Simulation summary

According to HSE06 on r²SCAN geometries, an H atom (neighbours Ga at 1.54 Å (which has 3 O); nearest O at 2.73 and 2.85 Å) at interstitial H (charge -1; as H on metal; nearest metals Ga at 1.5 Å, Ga at 2.6 Å, Ga at 2.8 Å, Ga at 3.4 Å and Zn at 3.4 Å) in amorphous In-Ga-Zn oxide (In:Ga:Zn = 1:2:1) (remark: such values missed their lab check, which had only other elements; a learned potential made the glass; usually not the lowest form at this charge; includes a lasting rearrangement of the glass) has a quadrupole coupling C_Q of ²H of 0.083 MHz and a field-gradient asymmetry η of 0.03.

According to r²SCAN, an H atom (of a hydroxyl; nearest O at 0.986 and 1.74 Å; its O has Zn at 1.99 Å (which has 4 O), Zn at 2.03 Å (4 O), Zn at 2.12 Å (6 O)) at interstitial H (charge +1; as a hydroxyl; nearest metals Zn at 2.3 Å, Zn at 2.4 Å, In at 2.5 Å, Zn at 2.5 Å and Zn at 2.6 Å) in amorphous ternary oxide containing indium and zinc in a mole ratio of 1 to 2 (remark: such values missed their lab check, which had only other elements; a learned potential made the glass) has a quadrupole coupling C_Q of ²H of 0.223 MHz and a field-gradient asymmetry η of 0.05.

According to r²SCAN, an H atom (neighbours Zn at 1.66 Å (which has 3 O), Zn at 1.71 Å (3 O); nearest O at 2.60 and 2.64 Å) at an O vacancy holding one H (charge -1; as H on metal; the missing O was bonded to 1 In, 1 Ga and 2 Zn; nearest metals Ga at 1.5 Å, Zn at 1.9 Å, In at 2.0 Å, Zn at 2.7 Å and Zn at 2.8 Å) in a-In–Ga–Zn–O with cation ratio In:Ga:Zn = 5:1:6 (remark: such values missed their lab check, which had only other elements; a learned potential made the glass; it may ionize in a larger cell; metals trap two of the electrons, and in HSE06 such forms are almost never as stable as charge +1) has a quadrupole coupling C_Q of ²H of 0.066 MHz and a field-gradient asymmetry η of 0.39.

At the LAK on r²SCAN geometries level, an H atom (of a hydroxyl; nearest O at 0.977 and 1.82 Å; its O has Ga at 1.88 Å (which has 5 O), Ga at 1.88 Å (5 O)) at interstitial H (charge -1; as a hydroxyl; nearest metals Ga at 2.4 Å, Ga at 2.4 Å, Ga at 2.5 Å, In at 2.6 Å and Ga at 3.1 Å) in amorphous ternary oxide containing indium and gallium in a mole ratio of 1 to 2 (remark: such values missed their lab check, which had only other elements; a learned potential made the glass; metals trap two of the electrons, and in HSE06 such forms are almost never as stable as charge +1; includes a lasting rearrangement of the glass) shows a quadrupole coupling C_Q of ²H of 0.243 MHz and a field-gradient asymmetry η of 0.13.

According to r²SCAN, an H atom (of a hydroxyl; nearest O at 0.967 and 2.47 Å; its O has In at 2.20 Å (which has 6 O), In at 2.21 Å (6 O), In at 2.38 Å (5 O)) at interstitial H (charge +1; as a hydroxyl; nearest metals In at 2.6 Å, In at 2.7 Å, In at 2.7 Å, In at 3.0 Å and In at 3.1 Å) in a-In–Ga–Zn–O with cation ratio In:Ga:Zn = 4:1:1 (remark: such values missed their lab check, which had only other elements; a learned potential made the glass) has a quadrupole coupling C_Q of ²H of 0.300 MHz and a field-gradient asymmetry η of 0.03.

At the LAK on r²SCAN geometries level, an H atom (neighbours Ga at 1.65 Å (which has 3 O), In at 2.07 Å (5 O); nearest O at 2.63 and 2.67 Å) at an O vacancy holding one H (charge +1; as H on metal; the missing O was bonded to 1 In, 2 Ga and 1 Zn; nearest metals Ga at 1.8 Å, Zn at 2.2 Å, In at 2.4 Å, Ga at 3.1 Å and Zn at 3.5 Å) in a-In–Ga–Zn–O with cation ratio In:Ga:Zn = 2:3:1 (remark: such values missed their lab check, which had only other elements; a learned potential made the glass; includes a lasting rearrangement of the glass) shows a quadrupole coupling C_Q of ²H of 0.079 MHz and a field-gradient asymmetry η of 0.06.

At the r²SCAN level, an H atom (neighbours Zn at 1.71 Å (which has 3 O), Zn at 1.79 Å (4 O), In at 2.32 Å (5 O); nearest O at 2.61 and 2.64 Å) at an O vacancy holding one H (charge +1; as H on metal; the missing O was bonded to 1 In, 1 Ga and 2 Zn; nearest metals Zn at 1.9 Å, Zn at 1.9 Å, In at 2.2 Å, Ga at 2.5 Å and Ga at 3.6 Å) in a-In–Ga–Zn–O with cation ratio In:Ga:Zn = 1:4:1 (remark: such values missed their lab check, which had only other elements; a learned potential made the glass) shows a quadrupole coupling C_Q of ²H of -0.038 MHz and a field-gradient asymmetry η of 0.40.

According to HSE06 on r²SCAN geometries, an H atom (of a hydroxyl; nearest O at 0.981 and 2.06 Å; its O has Ga at 1.84 Å (which has 4 O), Zn at 2.08 Å (4 O)) at interstitial H (charge +1; as a hydroxyl; nearest metals Ga at 2.4 Å, Zn at 2.5 Å, Ga at 3.0 Å, Ga at 3.1 Å and Ga at 3.2 Å) in amorphous ternary oxide containing gallium and zinc in a mole ratio of 5 to 1 (remark: such values missed their lab check, which had only other elements; a learned potential made the glass) has a quadrupole coupling C_Q of ²H of 0.251 MHz and a field-gradient asymmetry η of 0.05.

According to HSE06 on r²SCAN geometries, an H atom (neighbours In at 1.83 Å (which has 4 O), In at 2.01 Å (5 O); nearest O at 2.33 and 2.46 Å) at an O vacancy holding one H (charge -1; as H on metal; the missing O was bonded to 3 In and 1 Ga; nearest metals Ga at 1.7 Å, In at 2.0 Å, In at 2.4 Å, In at 2.7 Å and In at 2.9 Å) in amorphous In-Ga oxide (In:Ga = 1:1) (remark: such values missed their lab check, which had only other elements; a learned potential made the glass; the structure isn't a minimum in HSE06; it may ionize in a larger cell; metals trap two of the electrons, and in HSE06 such forms are almost never as stable as charge +1) has a quadrupole coupling C_Q of ²H of 0.047 MHz and a field-gradient asymmetry η of 0.53.

At the LAK on r²SCAN geometries level, an H atom (of a hydroxyl; nearest O at 1.009 and 1.60 Å; its O has Ga at 1.86 Å (which has 4 O), Ga at 1.95 Å (5 O)) at an O vacancy holding two H (charge +2; as one H on metal and a hydroxyl; the missing O was bonded to 3 Ga; nearest metals Ga at 1.7 Å, Ga at 2.1 Å, Ga at 2.9 Å, Ga at 3.3 Å and Ga at 3.4 Å) in amorphous Ga2O3 (a-Ga2O3) (remark: such values missed their lab check, which had only other elements; a learned potential made the glass) shows a quadrupole coupling C_Q of ²H of 0.170 MHz and a field-gradient asymmetry η of 0.07.

At the r²SCAN level, an H atom (neighbours Zn at 1.73 Å (which has 3 O), In at 2.13 Å (5 O), In at 2.28 Å (4 O); nearest O at 2.69 and 2.83 Å) at an O vacancy holding one H (charge +1; as H on metal; the missing O was bonded to 2 In and 2 Zn; nearest metals Zn at 1.9 Å, In at 2.2 Å, In at 2.3 Å, Zn at 2.7 Å and In at 3.8 Å) in amorphous ternary oxide containing indium and zinc in a mole ratio of 5 to 1 (remark: such values missed their lab check, which had only other elements; a learned potential made the glass) shows a quadrupole coupling C_Q of ²H of 0.032 MHz and a field-gradient asymmetry η of 0.64.

According to HSE06 on r²SCAN geometries, an H atom (neighbours In at 1.98 Å (which has 4 O), In at 2.08 Å (5 O); nearest O at 2.53 and 2.58 Å) at an O vacancy with one H 3.3 Å away (charge -1; as H on metal; the missing O was bonded to 3 In and 1 Zn; the metals nearest to the vacant site are In at 1.7 Å, In at 2.1 Å, In at 2.5 Å, In at 2.7 Å and Zn at 3.7 Å) in a-In–Ga–Zn–O with cation ratio In:Ga:Zn = 3:1:2 (remark: such values missed their lab check, which had only other elements; a learned potential made the glass; it may ionize in a larger cell; metals trap two of the electrons, and in HSE06 such forms are almost never as stable as charge +1) has a quadrupole coupling C_Q of ²H of 0.038 MHz and a field-gradient asymmetry η of 0.11.

According to LAK on r²SCAN geometries, an H atom (neighbours In at 1.94 Å (which has 5 O), In at 2.21 Å (5 O); nearest O at 2.78 and 2.91 Å) at an O vacancy holding one H (charge +1; as H on metal; the missing O was bonded to 4 In; nearest metals In at 2.2 Å, In at 2.4 Å, In at 2.6 Å, In at 2.7 Å and Ga at 2.9 Å) in amorphous ternary oxide containing indium and gallium in a mole ratio of 3 to 1 (remark: such values missed their lab check, which had only other elements; a learned potential made the glass) has a quadrupole coupling C_Q of ²H of 0.039 MHz and a field-gradient asymmetry η of 0.32.

According to HSE06 on r²SCAN geometries, an H atom (neighbours Zn at 1.74 Å (which has 3 O), Zn at 1.80 Å (4 O); nearest O at 2.66 and 2.77 Å) at an O vacancy holding one H (charge -1; as H on metal; the missing O was bonded to 1 In and 3 Zn; nearest metals Zn at 1.9 Å, Zn at 2.1 Å, Zn at 2.1 Å, In at 2.2 Å and Zn at 3.1 Å) in amorphous ternary oxide containing indium and zinc in a mole ratio of 1 to 3 (remark: such values missed their lab check, which had only other elements; a learned potential made the glass; it may ionize in a larger cell; metals trap two of the electrons, and in HSE06 such forms are almost never as stable as charge +1) has a quadrupole coupling C_Q of ²H of 0.065 MHz and a field-gradient asymmetry η of 0.03.

At the HSE06 on r²SCAN geometries level, an H atom (of a hydroxyl; nearest O at 0.967 and 2.41 Å; its O has In at 2.27 Å (which has 5 O), In at 2.28 Å (5 O), In at 2.29 Å (6 O)) at interstitial H (charge +1; as a hydroxyl; nearest metals In at 2.5 Å, Ga at 2.6 Å, In at 2.7 Å, In at 2.7 Å and In at 2.7 Å) in a-In–Ga–Zn–O with cation ratio In:Ga:Zn = 3:1:1 (remark: such values missed their lab check, which had only other elements; a learned potential made the glass) shows a quadrupole coupling C_Q of ²H of 0.305 MHz and a field-gradient asymmetry η of 0.04.

At the HSE06 on r²SCAN geometries level, an H atom (of a hydroxyl; nearest O at 1.046 and 1.48 Å; its O has Ga at 1.86 Å (which has 4 O), Zn at 2.16 Å (4 O), Zn at 2.20 Å (4 O)) at interstitial H (charge -1; as a hydroxyl; nearest metals Ga at 2.3 Å, Zn at 2.4 Å, Zn at 2.6 Å, Zn at 2.7 Å and Zn at 2.9 Å) in amorphous ternary oxide containing gallium and zinc in a mole ratio of 1 to 1 (remark: such values missed their lab check, which had only other elements; a learned potential made the glass; metals trap two of the electrons) shows a quadrupole coupling C_Q of ²H of 0.107 MHz and a field-gradient asymmetry η of 0.14.

According to r²SCAN, an H atom (of a hydroxyl; nearest O at 0.987 and 1.81 Å; its O has In at 2.19 Å (which has 5 O), In at 2.27 Å (6 O), In at 2.29 Å (6 O)) at interstitial H (charge +1; as a hydroxyl; nearest metals In at 2.6 Å, In at 2.7 Å, In at 2.8 Å, Zn at 3.0 Å and In at 3.1 Å) in amorphous ternary oxide containing indium and zinc in a mole ratio of 1 to 1 (remark: such values missed their lab check, which had only other elements; a learned potential made the glass) has a quadrupole coupling C_Q of ²H of 0.232 MHz and a field-gradient asymmetry η of 0.02.

At the LAK on r²SCAN geometries level, an H atom (neighbours Zn at 1.63 Å (which has 3 O), Ga at 1.78 Å (4 O); nearest O at 2.48 and 2.54 Å; H at 1.60 Å) at an O vacancy holding two H (charge +2; as one H on metal and a hydroxyl; the missing O was bonded to 1 In, 1 Ga and 1 Zn; nearest metals Zn at 1.9 Å, Ga at 1.9 Å, In at 2.3 Å, Ga at 3.3 Å and In at 3.7 Å) in a-In–Ga–Zn–O with cation ratio In:Ga:Zn = 3:2:1 (remark: such values missed their lab check, which had only other elements; a learned potential made the glass) shows a quadrupole coupling C_Q of ²H of 0.079 MHz and a field-gradient asymmetry η of 0.26.

At the r²SCAN level, an H atom (neighbours In at 1.73 Å (which has 4 O); nearest O at 2.69 and 2.83 Å) at an O vacancy holding two H (charge 0; as two H on metals; the missing O was bonded to 3 In and 1 Ga; nearest metals Ga at 1.8 Å, In at 2.3 Å, In at 2.4 Å, In at 2.5 Å and In at 3.6 Å) in a-In–Ga–Zn–O with cation ratio In:Ga:Zn = 10:1:1 (remark: such values missed their lab check, which had only other elements; a learned potential made the glass; includes a lasting rearrangement of the glass) shows a quadrupole coupling C_Q of ²H of 0.059 MHz and a field-gradient asymmetry η of 0.02.

According to LAK on r²SCAN geometries, an H atom (of a hydroxyl; nearest O at 1.002 and 1.57 Å; its O has Ga at 1.83 Å (which has 4 O), Zn at 1.98 Å (4 O)) at an O vacancy holding two H (charge +2; as one H on metal and a hydroxyl; the missing O was bonded to 2 Ga and 1 Zn; nearest metals Ga at 1.9 Å, Ga at 1.9 Å, Ga at 2.9 Å, Zn at 3.0 Å and Zn at 3.3 Å) in amorphous Ga-Zn oxide (Ga:Zn = 1:2) (remark: such values missed their lab check, which had only other elements; a learned potential made the glass) has a quadrupole coupling C_Q of ²H of 0.183 MHz and a field-gradient asymmetry η of 0.10.

According to HSE06 on r²SCAN geometries, an H atom (of a hydroxyl; nearest O at 1.005 and 1.54 Å; its O has Ga at 1.91 Å (which has 4 O), Ga at 2.03 Å (5 O)) at interstitial H (charge -1; as a hydroxyl; nearest metals Ga at 2.5 Å, Ga at 2.5 Å, Ga at 2.6 Å, Ga at 2.6 Å and Ga at 2.9 Å) in amorphous ternary oxide containing indium and gallium in a mole ratio of 1 to 5 (remark: such values missed their lab check, which had only other elements; a learned potential made the glass; metals trap two of the electrons, and in HSE06 such forms are almost never as stable as charge +1; includes a lasting rearrangement of the glass) has a quadrupole coupling C_Q of ²H of 0.176 MHz and a field-gradient asymmetry η of 0.13.

According to LAK on r²SCAN geometries, an H atom (of a hydroxyl; nearest O at 1.001 and 1.69 Å; its O has Zn at 2.03 Å (which has 4 O), Zn at 2.04 Å (4 O), In at 2.42 Å (6 O)) at interstitial H (charge -1; as a hydroxyl; nearest metals Zn at 2.4 Å, Zn at 2.4 Å, In at 2.6 Å, Zn at 2.7 Å and In at 2.9 Å) in amorphous ternary oxide containing indium and zinc in a mole ratio of 1 to 5 (remark: such values missed their lab check, which had only other elements; a learned potential made the glass; it may ionize in a larger cell; metals trap two of the electrons, and in HSE06 such forms are almost never as stable as charge +1) has a quadrupole coupling C_Q of ²H of 0.187 MHz and a field-gradient asymmetry η of 0.03.

At the HSE06 on r²SCAN geometries level, an H atom (of a hydroxyl; nearest O at 0.981 and 2.53 Å; its O has Zn at 2.08 Å (which has 5 O), In at 2.17 Å (6 O), In at 2.32 Å (6 O)) at interstitial H (charge -1; as a hydroxyl; nearest metals In at 2.2 Å, In at 2.5 Å, Zn at 2.5 Å, In at 2.9 Å and Zn at 3.2 Å) in amorphous ternary oxide containing indium and zinc in a mole ratio of 2 to 1 (remark: such values missed their lab check, which had only other elements; a learned potential made the glass; it may ionize in a larger cell; metals trap two of the electrons, and in HSE06 such forms are almost never as stable as charge +1) shows a quadrupole coupling C_Q of ²H of 0.263 MHz and a field-gradient asymmetry η of 0.07.

At the r²SCAN level, an H atom (neighbours Zn at 1.66 Å (which has 3 O), Zn at 1.66 Å (3 O); nearest O at 2.66 and 2.76 Å) at an O vacancy with one H 3.5 Å away (charge -1; as H on metal; the missing O was bonded to 1 In and 3 Zn; the metals nearest to the vacant site are In at 1.6 Å, In at 1.8 Å, Zn at 2.0 Å, Zn at 3.6 Å and In at 3.9 Å) in a-InGaZnO4 cooled at a rate of 270 × 10¹² K/s (remark: such values missed their lab check, which had only other elements; a learned potential made the glass; metals trap two of the electrons, and in HSE06 such forms are almost never as stable as charge +1; includes a lasting rearrangement of the glass) shows a quadrupole coupling C_Q of ²H of 0.065 MHz and a field-gradient asymmetry η of 0.47.